DFT results

formula	space group	system	experiment	method	result
Cu2O(O2)	P2/c	-	-	r2SCAN+U	density 5.76 g/cm³; energy above competing phases 128 meV/atom
Cu6Sn	P21/m	-	-	r2SCAN meta-GGA	density 8.89 g/cm³; energy above competing phases 24 meV/atom; cohesive energy 3.78 eV/atom; states at Fermi level 0.28 per eV per atom
crocoite (PbCrO4)	-	-	density = 6 g/cm³ (crocoite, monoclinic, given as specific gravity), cohesive energy = 2519.2 kJ/mol (standard enthalpy of atomisation at 298 K)	r2SCAN+rVV10	density 6.25 g/cm³; energy above competing phases -97 meV/atom; cohesive energy 4.84 eV/atom
RuTa2O7	P1	-	-	r2SCAN+rVV10	density 8.31 g/cm³; energy above competing phases 81 meV/atom; cohesive energy 6.81 eV/atom
ordered Cd0.2Zn0.8Te	I-4	-	-	r2SCAN meta-GGA	density 5.64 g/cm³; energy above competing phases 4 meV/atom; cohesive energy 2.39 eV/atom
ZnSnO	P1	-	-	r2SCAN+rVV10	density 5.68 g/cm³; energy above competing phases 50 meV/atom; cohesive energy 3.73 eV/atom; states at Fermi level 0.01 per eV per atom
Na6Mn3Si2O10	P1	-	-	r2SCAN+U	density 2.98 g/cm³; energy above competing phases 75 meV/atom
Sr3SiO5	P4/ncc	-	-	r2SCAN meta-GGA	density 4.72 g/cm³; energy above competing phases 6 meV/atom; cohesive energy 5.91 eV/atom
CuTa2Se5	P21/m	without spin polarization	-	r2SCAN+rVV10	density 7.72 g/cm³; cohesive energy 5.04 eV/atom; states at Fermi level 0.344 per eV per atom
Magnéli phase Ti6O11	-	-	-	r2SCAN+U	density 4.24 g/cm³; energy above competing phases 4 meV/atom
BaCu6Ga6	P4/mbm	-	-	r2SCAN meta-GGA	density 7.45 g/cm³; cohesive energy 3.48 eV/atom; states at Fermi level 0.252 per eV per atom
Th2Tc3Fe	C2/m	no spin	-	r2SCAN meta-GGA	density 12.12 g/cm³; cohesive energy 5.84 eV/atom; states at Fermi level 1.316 per eV per atom
Cu2RhO2F	P-3m1	-	-	r2SCAN meta-GGA	density 6.73 g/cm³; energy above competing phases 182 meV/atom; cohesive energy 4.11 eV/atom
Au2HfS3	P1	-	-	r2SCAN+rVV10	density 8.67 g/cm³; energy above competing phases 39 meV/atom; cohesive energy 4.82 eV/atom; states at Fermi level 0.09 per eV per atom
ZnCrF4	P2/c	-	-	r2SCAN+U	density 4.45 g/cm³; energy above competing phases 55 meV/atom
Ca2SnS4	I-42d	without spin polarization	Ca2SnS4 (orthorhombic, Pnma): density = 2.9256 g/cm³ (calculated from X-ray cell)	r2SCAN+rVV10	density 2.91 g/cm³; cohesive energy 4.47 eV/atom
ZrSi2S6	P2/m	-	-	r2SCAN+D4	density 2.36 g/cm³
Nd2O3	I4/mmm	-	Nd2O3 (hexagonal, P-3m1): density = 7.24 g/cm³ (298 K)	r2SCAN meta-GGA	density 6.89 g/cm³
CoRhZrTe6	P-31c	-	-	r2SCAN+rVV10	density 6.97 g/cm³; energy above competing phases 118 meV/atom; cohesive energy 3.99 eV/atom; states at Fermi level 0.42 per eV per atom
LuZrMnB6	Pbam	-	-	r2SCAN meta-GGA	density 7.47 g/cm³; energy above competing phases 7 meV/atom; cohesive energy 6.41 eV/atom; states at Fermi level 0.13 per eV per atom
wurtzite InSb	-	-	InSb (F-43m): density = 5.77 g/cm³ (300 K), cohesive energy = 523 kJ/mol, or 2.71 eV per atom	r2SCAN+rVV10	density 5.67 g/cm³; cohesive energy 2.91 eV/atom
YZr2NbO8	I-42m	-	-	r2SCAN meta-GGA	density 5.77 g/cm³; energy above competing phases 36 meV/atom; cohesive energy 7.29 eV/atom
RbCeHgO3	Amm2	-	-	r2SCAN meta-GGA	density 6.93 g/cm³; energy above competing phases 54 meV/atom; cohesive energy 4.57 eV/atom; states at Fermi level 0.37 per eV per atom
TiIrO4	Pc	-	-	r2SCAN meta-GGA	density 7.93 g/cm³; energy above competing phases 67 meV/atom; cohesive energy 5.93 eV/atom
Fe13Zr2O20	I-4	-	-	r2SCAN meta-GGA	density 5.31 g/cm³; energy above competing phases 77 meV/atom; cohesive energy 5.56 eV/atom
BiCrBPTe6	P1	-	-	r2SCAN+rVV10	density 6.07 g/cm³; energy above competing phases 101 meV/atom; cohesive energy 3.30 eV/atom
ZrGe	Pnma	-	-	r2SCAN meta-GGA	density 7.23 g/cm³; energy above competing phases -27 meV/atom; cohesive energy 5.66 eV/atom; states at Fermi level 0.17 per eV per atom
GeNb2O7	I4/mcm	-	-	r2SCAN+rVV10	density 4.73 g/cm³; energy above competing phases 217 meV/atom; cohesive energy 6.16 eV/atom
K5Ag4TbAu4F32	P4	-	-	r2SCAN meta-GGA	density 4.78 g/cm³; energy above competing phases 29 meV/atom
VS	P63/mmc	-	density = 4.89 g/cm³ (hexagonal, theoretical density)	r2SCAN meta-GGA	density 4.40 g/cm³; energy above competing phases -95 meV/atom; cohesive energy 5.13 eV/atom
YCu3Sb3	P63/m	-	-	r2SCAN+rVV10	density 7.72 g/cm³; energy above competing phases 56 meV/atom; cohesive energy 3.94 eV/atom; states at Fermi level 0.27 per eV per atom
V2MoO6	Cm	-	-	r2SCAN+U	density 3.95 g/cm³; energy above competing phases 249 meV/atom